According to DFT-PBEsol, ZrTiC2 (P4/mmm) has a formation energy of -0.8 eV per atom.

According to DFT-PBE, ordered PbZr0.5Ti0.5O3 (P4mm, no. 99) (-1% uniaxial strain along [110]) has an orientationally averaged effective hole mass (harmonic average) of 0.581 m_0, a strain energy of 0.283 meV/atom and a σ (uniaxial, tension positive) of -0.909 GPa.

According to DFT-PBE, PbGe2SiO8 (Imm2, no. 44) (at 4 GPa) has a calculated Eg^dir of 1.413 eV.

At the PET-OMAD-S (machine-learned potential) level, intermetallic PtCuSn2 (P-3m1, no. 164) shows a formation energy of -0.4 eV per atom.

According to DFT-PBEsol, barium zirconium tin oxide (Ba2ZrSnO6) (P4/mmm, no. 123) (+3% biaxial strain in the (100) plane, other dimensions held) has a static dielectric constant of 64.

At the DFT-PBEsol level, NiSi2 (I4/mmm) shows a volumetric mass density of 5.107 g/cm³, a mean distance to the closest neighbouring atom of 2.313 angstrom, a cell length a of 3.275 angstrom, a lattice constant c of 6.963 angstrom and a shortest Ni nearest-neighbor distance of 2.313 angstrom. Measurements on NiSi2 (cubic, Fm-3m) find a density of 4.8 g/cm³ (calculated from X-ray lattice constants).

At the DFT-PBEsol level, Nb2CAs (Pmc21) (at 4.5 GPa) shows a volume per atom of 15 Å3/atom.

At the DFT-PBE level, Zr2TiSiO8 (Cmmm, no. 65) (-3% uniaxial strain along [100]) shows a first-shell Si bond distance (max.) of 1.876 angstrom and an average strain perpendicular to the loading direction of 0.700 %.

According to DFT-PBEsol, Zn2SeTe (P3m1) has a me* of 0.07 m_0.

At the PET-MAD-S 1.6+D3(BJ) (machine-learned potential) level, diarsenic trisulfide (As2S3) (R-3m, no. 166) (remark: without LO-TO splitting) shows a highest Γ-point phonon frequency of 340 1/cm.

According to DFT-PBE, tantalum niobium oxide (TaNbO5) (Pmm2, no. 25) (+1% biaxial strain in the (001) plane) has a cell length a of 3.888 angstrom, a b-axis lattice constant of 7.466 angstrom, a lattice constant c of 6.204 angstrom, a volumetric mass density of 6.526 g/cm³, a mean distance to the closest neighbouring atom of 1.939 angstrom and a shortest bond length from O to its first coordination sphere of 1.883 angstrom.

According to PBE+SOC, ordered In0.5Al0.5P0.5Sb0.5 (R3m, no. 160) (on the lattice of InGaPSb) (remark: doubtful: so small a gap may close between the k-points) has a calculated band-gap energy of 0.0 eV.

At the DFT-PBEsol level, ordered In0.5Ga0.5S (Pmn21, no. 31) shows a formation energy of -0.6 eV per atom.

According to PET-OMat-S (machine-learned potential), beta-YDS (C2/m, no. 12) (+1.5% biaxial strain in the (100) plane) has a strain energy of 3.620 meV/atom and an average in-plane normal stress (+ tensile, − compressive) of 2.892 GPa.

According to DFT (LDA), intermetallic Pt2IrAg (C2/m, no. 12) (on the lattice of Ru2IrAg) has a N(E) within ~0.2 eV of EF of 1.277 states/eV per atom and a Fermi-surface average of vF of 2.950 10⁵ m/s.

At the DFT-PBE level, vanadium manganese boride (V8Mn15B6) (Fm-3m, no. 225) shows a volume per atom of 11 Å3/atom.